First-principles data

We ran r2SCAN+rVV10 on ThCaCs2Te4 (space group P2/m, #10) and found that its EFG V_zz (Ca) is 0.60 ×10²¹ V/m², its Ca quadrupolar asymmetry parameter η_Q is 0.29, its size of the Ca NMR quadrupolar coupling C_Q is 0.592 MHz, its highest NQR transition frequency for Ca is 0.126 MHz, its EFG V_zz (Th) is -13.4 ×10²¹ V/m² and its Th quadrupolar asymmetry parameter η_Q is 0.59.

When Nb4CuC2S (space group P-6m2) is calculated with r2SCAN meta-GGA, the 450 nm reflectance is 51 %, the 550 nm reflectance is 52 %, the 633 nm reflectance is 54 % and the 650 nm reflectance is 55 %.

We ran r2SCAN+U on Bi2AlCrO6 (space group R3) and found that its volume per atom is 11.6 Å3/atom.

We ran r2SCAN meta-GGA on TiYKO4 (space group Pbcm, #57) and found that its average Bader volume of K is 18.5 Å3, its average Bader volume of Y is 12.4 Å3, its average Bader volume of Ti is 7.0 Å3 and its average Bader volume of O is 14.1 Å3.

We ran r2SCAN meta-GGA on Au6Ag3Mn (space group P-1, #2) and found that its volume per atom is 17.3 Å3/atom.

When MgSnN2 (space group Pna21) is calculated with r2SCAN meta-GGA, the hole mass parallel to the c-axis is 0.50 m_e, the m_h* along a is 2.9 m_e and the b-axis hole effective mass is 3.0 m_e.

When Pd3IrLa2As4 (space group P-4m2, #115) is calculated with r2SCAN meta-GGA, the spontaneous magnetization is 0.019 T and the spin polarization at E_F is 9 %.

When AuAgHF6 (space group P1, #1) is calculated with r2SCAN meta-GGA, the nearest-neighbour H–F distance is 1.02 Å, the nearest-neighbour Au–F distance is 1.92 Å and the nearest-neighbour Ag–F distance is 2.03 Å.